Task: estimate the r2SCAN result for an O atom (neighbours In at 2.01 Å (which has 4 O), In at 2.13 Å (6 O), In at 2.23 Å (6 O); 2.6 Å from the defect) at an O vacancy (charge +1; the missing O was bonded to 4 In; nearest metals In at 2.2 Å, In at 2.3 Å, In at 2.3 Å, In at 2.4 Å and In at 3.6 Å) in indium gallium oxide (amorphous, 3 In per 1 Ga) (remark: a learned potential made the glass; it may ionize in a larger cell; this form is never the stable one in HSE06).
Answer: net s spin on the atom (in its PAW sphere) 0.005 electrons and net p spin on the atom (in its PAW sphere) 0.035 electrons

Task: estimate the r2SCAN result for an O atom (neighbours Ga at 1.86 Å (which has 4 O), Ga at 1.95 Å (5 O), Ga at 2.15 Å (5 O); 2.62 Å from the defect) at an O vacancy holding one H (charge 0; as H on metal; the missing O was bonded to 3 Ga; nearest metals Ga at 1.2 Å, Ga at 1.8 Å, Ga at 2.5 Å, Ga at 3.1 Å and Ga at 3.2 Å) in Ga2O3 in the amorphous state (remark: a learned potential made the glass; this form is never the stable one in HSE06).
Answer: net s spin on the atom (in its PAW sphere) 0.006 electrons and net p spin on the atom (in its PAW sphere) 0.073 electrons

Task: estimate the r2SCAN result for an O atom (neighbours Ga at 1.84 Å (which has 3 O), In at 2.06 Å (6 O), Zn at 2.10 Å (5 O); 3.15 Å from the defect) at an O vacancy (charge +1; the missing O was bonded to 2 In and 2 Ga; nearest metals Ga at 1.9 Å, In at 2.3 Å, Ga at 2.5 Å, In at 2.8 Å and In at 3.6 Å) in amorphous In-Ga-Zn oxide (In:Ga:Zn = 2:3:1) (remark: a learned potential made the glass; it may ionize in a larger cell; this form is never the stable one in HSE06).
Answer: net s spin on the atom (in its PAW sphere) 0.004 electrons and net p spin on the atom (in its PAW sphere) 0.050 electrons

Task: estimate the LAK on r²SCAN geometries result for an In atom (neighbours O at 2.07, 2.10, 2.14 and 2.14 Å; nearest metal Zn at 3.01 Å; 2.26 Å from the defect) at an O vacancy (charge +1; the missing O was bonded to 3 In and 1 Zn; nearest metals Zn at 1.8 Å, In at 2.3 Å, In at 2.5 Å, In at 2.8 Å and In at 2.9 Å) in amorphous In-Ga-Zn oxide (In:Ga:Zn = 5:1:6) (remark: a learned potential made the glass; it may ionize in a larger cell; this form is never the stable one in HSE06).
Answer: net s spin on the atom (in its PAW sphere) 0.040 electrons, net p spin on the atom (in its PAW sphere) 0.038 electrons and net d spin on the atom (in its PAW sphere) 0.011 electrons

Q: What does r2SCAN give for an O atom (neighbours Zn at 1.96 Å (which has 4 O), In at 2.13 Å (5 O), Zn at 2.18 Å (5 O), In at 2.20 Å (5 O); 2.79 Å from the defect) at an O vacancy (charge +1; the missing O was bonded to 3 In and 2 Zn; nearest metals Zn at 1.8 Å, In at 2.2 Å, In at 2.4 Å, Zn at 2.5 Å and In at 2.7 Å) in indium zinc oxide (amorphous, 1 In per 2 Zn) (remark: a learned potential made the glass; it may ionize in a larger cell; this form is never the stable one in HSE06)?
A: The net s spin on the atom (in its PAW sphere) is 0.005 electrons and the net p spin on the atom (in its PAW sphere) is 0.033 electrons.

Q: What does r2SCAN give for a Ga atom (neighbours O at 1.81, 1.84 and 1.95 Å; nearest metal Zn at 2.95 Å; 1.67 Å from the defect) with the most spin in its sphere at an O vacancy (charge +1; the missing O was bonded to 1 In, 2 Ga and 1 Zn; nearest metals Ga at 1.7 Å, Zn at 2.0 Å, Ga at 2.3 Å, In at 2.4 Å and Ga at 3.5 Å) in amorphous In-Ga-Zn oxide (In:Ga:Zn = 1:4:1) (remark: a learned potential made the glass; this form is never the stable one in HSE06)?
A: The net s spin on the atom (in its PAW sphere) is 0.090 electrons, the net p spin on the atom (in its PAW sphere) is 0.108 electrons and the net d spin on the atom (in its PAW sphere) is 0.009 electrons.

Q: What does r2SCAN give for an H atom (neighbours Ga at 1.67 Å (which has 4 O), In at 2.04 Å (5 O); nearest O at 2.48 and 2.49 Å) at an O vacancy holding one H (charge 0; as H on metal; the missing O was bonded to 3 In and 1 Ga; nearest metals Ga at 1.8 Å, In at 2.2 Å, In at 2.4 Å, In at 2.8 Å and Ga at 3.0 Å) in indium gallium oxide (amorphous, 1 In per 2 Ga) (remark: a learned potential made the glass; this form is never the stable one in HSE06)?
A: The net s spin on the atom (in its PAW sphere) is 0.007 electrons.

Task: estimate the LAK on r²SCAN geometries result for a Zn atom (neighbours O at 1.92, 1.94 and 2.09 Å; H at 1.66 Å; nearest metal Ga at 2.80 Å; 1.66 Å from the defect) at an O vacancy holding one H (charge 0; as H on metal; the missing O was bonded to 2 Ga and 1 Zn; nearest metals Ga at 1.7 Å, Ga at 1.8 Å, Zn at 2.0 Å, Ga at 3.5 Å and Zn at 3.6 Å) in amorphous In-Ga-Zn-O (In:Ga:Zn = 1:3:2) (remark: a learned potential made the glass; this form is never the stable one in HSE06).
Answer: net s spin on the atom (in its PAW sphere) 0.003 electrons, net p spin on the atom (in its PAW sphere) 0.008 electrons and net d spin on the atom (in its PAW sphere) 0.016 electrons

Task: estimate the r2SCAN result for an O atom (neighbours Zn at 1.97 Å (which has 4 O), Zn at 2.03 Å (4 O), Zn at 2.04 Å (4 O), Zn at 2.14 Å (4 O); H at 2.28 Å; 2.28 Å from the defect) with the most spin in its sphere at interstitial H (charge 0; as H on metal; nearest metals Zn at 1.7 Å, Zn at 1.8 Å, Zn at 1.9 Å, Zn at 2.8 Å and Zn at 3.5 Å) in amorphous Ga-Zn oxide (Ga:Zn = 1:2) (remark: a learned potential made the glass; the structure isn't a minimum in HSE06; this form is never the stable one in HSE06).
Answer: net s spin on the atom (in its PAW sphere) 0.007 electrons and net p spin on the atom (in its PAW sphere) 0.188 electrons

Q: What does r2SCAN give for an O atom (neighbours Ga at 1.86 Å (which has 4 O), In at 2.12 Å (5 O), In at 2.13 Å (3 O); 2.79 Å from the defect) at an O vacancy holding one H (charge 0; as H on metal; the missing O was bonded to 2 In, 1 Ga and 1 Zn; nearest metals Ga at 1.8 Å, Zn at 1.8 Å, In at 2.3 Å, In at 3.5 Å and In at 3.6 Å) in amorphous InGaZnO4 quenched at 270 K/ps (remark: a learned potential made the glass; this form is never the stable one in HSE06)?
A: The net s spin on the atom (in its PAW sphere) is 0.004 electrons and the net p spin on the atom (in its PAW sphere) is 0.049 electrons.

Task: estimate the r2SCAN result for an O atom (neighbours Ga at 1.85 Å (which has 4 O), Zn at 1.97 Å (5 O), Zn at 1.99 Å (4 O), Zn at 2.19 Å (5 O); 2.39 Å from the defect) at interstitial H (charge 0; as H on metal; nearest metals Zn at 1.8 Å, Zn at 2.4 Å, Ga at 2.7 Å, Ga at 2.8 Å and In at 3.3 Å) in amorphous In-Ga-Zn-O (In:Ga:Zn = 1:3:6) (remark: a learned potential made the glass; the structure isn't a minimum in HSE06; this form is never the stable one in HSE06).
Answer: net s spin on the atom (in its PAW sphere) 0.006 electrons and net p spin on the atom (in its PAW sphere) 0.094 electrons

Q: What does r2SCAN give for an In atom (neighbours O at 2.07, 2.12, 2.20, 2.25, 2.39 and 2.57 Å; nearest metal Zn at 3.11 Å; 3.91 Å from the defect) at an O vacancy holding two H (charge +1; as two H on metals; the missing O was bonded to 2 In and 2 Zn; nearest metals Zn at 2.0 Å, In at 2.0 Å, Zn at 2.2 Å, In at 2.9 Å and Ga at 3.0 Å) in amorphous In-Ga-Zn-O (In:Ga:Zn = 1:1:4) (remark: a learned potential made the glass; the structure isn't a minimum in HSE06; this form is never the stable one in HSE06)?
A: The net s spin on the atom (in its PAW sphere) is -0.001 electrons, the net p spin on the atom (in its PAW sphere) is -0.001 electrons and the net d spin on the atom (in its PAW sphere) is 0.001 electrons.

Task: estimate the r2SCAN result for an O atom (neighbours Zn at 1.95 Å (which has 4 O), Zn at 2.08 Å (5 O), In at 2.20 Å (5 O), In at 2.22 Å (6 O); 2.41 Å from the defect) at interstitial H (charge 0; as H on metal; nearest metals Zn at 1.8 Å, In at 2.0 Å, In at 2.7 Å, Zn at 2.9 Å and Zn at 3.6 Å) in amorphous In-Ga-Zn oxide (In:Ga:Zn = 5:1:3) (remark: a learned potential made the glass; the structure isn't a minimum in HSE06; this form is never the stable one in HSE06).
Answer: net s spin on the atom (in its PAW sphere) 0.005 electrons and net p spin on the atom (in its PAW sphere) 0.146 electrons

Q: What does HSE06 on r²SCAN geometries give for a Ga atom (neighbours O at 1.89, 1.91, 1.92, 1.93 and 2.13 Å; nearest metal Zn at 2.78 Å; 4.65 Å from the defect) at an O vacancy (charge +1; the missing O was bonded to 3 Ga; nearest metals Ga at 1.8 Å, Ga at 2.0 Å, Ga at 2.3 Å, Ga at 3.2 Å and Ga at 3.7 Å) in amorphous Ga-Zn oxide (Ga:Zn = 5:1) (remark: a learned potential made the glass; this form is never the stable one in HSE06)?
A: The net s spin on the atom (in its PAW sphere) is 0.003 electrons, the net p spin on the atom (in its PAW sphere) is 0.003 electrons and the net d spin on the atom (in its PAW sphere) is 0.001 electrons.

Q: What does LAK on r²SCAN geometries give for a Zn atom (neighbours O at 1.94, 1.94, 2.02 and 2.13 Å; H at 1.73 Å; nearest metal Zn at 2.66 Å; 1.73 Å from the defect) at interstitial H (charge 0; as H on metal; nearest metals Zn at 1.7 Å, In at 2.7 Å, In at 2.7 Å, In at 2.8 Å and In at 3.0 Å) in amorphous In-Ga-Zn-O (In:Ga:Zn = 4:1:1) (remark: a learned potential made the glass; this form is never the stable one in HSE06)?
A: The net s spin on the atom (in its PAW sphere) is -0.018 electrons, the net p spin on the atom (in its PAW sphere) is -0.004 electrons and the net d spin on the atom (in its PAW sphere) is 0.083 electrons.

Q: What does HSE06 on r²SCAN geometries give for an O atom (neighbours Ga at 1.88 Å (which has 3 O), In at 2.15 Å (6 O), In at 2.16 Å (5 O); 2.87 Å from the defect) at an O vacancy (charge +1; the missing O was bonded to 1 In and 2 Ga; nearest metals Ga at 1.8 Å, In at 2.0 Å, Ga at 2.2 Å, Zn at 3.4 Å and In at 3.6 Å) in amorphous In-Ga-Zn-O (In:Ga:Zn = 2:1:1) (remark: a learned potential made the glass; this form is never the stable one in HSE06)?
A: The net s spin on the atom (in its PAW sphere) is 0.006 electrons and the net p spin on the atom (in its PAW sphere) is 0.037 electrons.